## KNaI₂ (P4/mmm, #123)
r2SCAN results
remark: doubtful: it includes the strain energy of another functional's geometry
ΔH_mix relative to NaI (Fm-3m) and KI (Fm-3m): 33.84 meV/atom